PBE gives TiSiO4 (P-3m1) a volume of 21 Å³ per atom.

PBEsol gives Co7Cu (C2/m) a volume of 11 Å³ per atom.